interfacial Ti at coincident Ru(0001)/TiN(001), A = 1.01 nm² per solute, coincidence lattice of 16:11 surface meshes, azimuthal rotation 4.3°, TiN strained by 3.1% and -0.2% by r2SCAN meta-GGA (remark: this method missed its lab check; an idealized interface, with no sites tried inside the TiN) → Rice-Wang strengthening energy per solute atom (positive = strengthening, negative = embrittling), solute remaining on the TiN surface 3.80 eV, solute effect on work of separation, ΔW_sep per unit area, solute on the TiN cleavage surface 0.60 J/m²
amorphous In-Ga-Zn oxide (In:Ga:Zn = 1:1:2), In atom (with a share of the trapped electrons; neighbours O at 2.16, 2.17, 2.19, 2.20 and 2.61 Å; nearest metal In at 2.96 Å; 3.96 Å from the defect) at an O vacancy holding one H (charge -1; as H on metal; the missing O was bonded to 1 In, 1 Ga and 2 Zn; nearest metals Zn at 1.9 Å, Zn at 1.9 Å, In at 2.5 Å, Ga at 2.9 Å and In at 3.4 Å) by HSE06 ΔSCF on r2SCAN geometries (remark: not checked against measurements; a learned potential made the glass; it may ionize in a larger cell; metals trap two of the electrons, and in HSE06 such forms are almost never as stable as charge +1; includes a lasting rearrangement of the glass; without the cell's charged background, about 0.2 eV higher per unit of positive charge) → In 3d XPS binding energy shift vs. the mean over In atoms in the defect-free film 0.00 eV
otherwise clean Si(001)-2×1, with its top layer of Ge, reaction SiCl2* → SiCl* + Cl* (decomposition of an adsorbed fragment; the group's Cl moves to a surface Ge atom that is two bonds from its site) bridging the two atoms of one dimer (Ge and Ge), 2.36 nm² cell by transition-state theory on HSE06-D3(BJ)//r2SCAN+rVV10 (remark: r2SCAN+rVV10 missed its lab check on barriers) → log10 of the rate constant in s⁻¹ at 400 °C 5.6, log10 of the rate constant in s⁻¹ at 600 °C 7.2, log10 of the rate constant in s⁻¹ at 800 °C 8.2, log10 of the rate constant in s⁻¹ at 1000 °C 8.9
amorphous Si28B24N54C8H10 cell representing SiBCN with 8 at.% H, reaction Si-N + NH3 → Si-NH2 + H-N of one molecule with one Si-N bond, lowest value found among bonds of this type by rev-vdW-DF2 on r2SCAN+rVV10 geometries (remark: barely checked against measurements; the glass is a bond-switching model; this glass's gap and easiest reactions may be those of defects; probably about 0.2 eV too low, to judge by coupled cluster on molecules) → ΔE‡ (relative to the separated gas molecule and glass) -0.59 eV